DFT results

## Si(100)-(2×1), with one H on each dimer atom, etch step (*Si)2(*SiH)Si(CH3) + HCl(g) → (*Si)2SiCl(CH3) + *SiH2 (HCl breaking the Si-Si dimer bond), 1.18 nm² cell
r2SCAN+rVV10 results
vibrational zero-point correction to ΔE‡ with respect to the pre-reaction adsorption complex: -0.05 eV
ZPE(TS) − ZPE(separated reactants): -0.02 eV
ΔZPE for reactant adsorption: 0.03 eV
ΔE_ZPE for forming the product from the separated reactants: 0.08 eV

## OH-terminated α-cristobalite SiO2(101), 4.9 single SiOH/nm², reaction O-Ru(EtCp)* + H2O → O-Ru(OH)* + EtCpH (co-reactant's ligand exchange; following O-H* + Ru(EtCp)(dmpd) → O-Ru(EtCp)* + Hdmpd; the grafted Ru is bonded to one O and one OH of the surface; dmpd = 2,4-dimethylpentadienyl), 1.63 nm² cell
r2SCAN+rVV10 results
ΔE_ZPE of the intrinsic activation barrier (adsorbed state → TS): -0.20 eV
ΔZPE of the transition state relative to the separated reactants: -0.08 eV
zero-point correction to E_ads before reaction: 0.13 eV
zero-point vibrational energy (ZPVE) correction to the reaction energy between separated reactants and separated products: 0.06 eV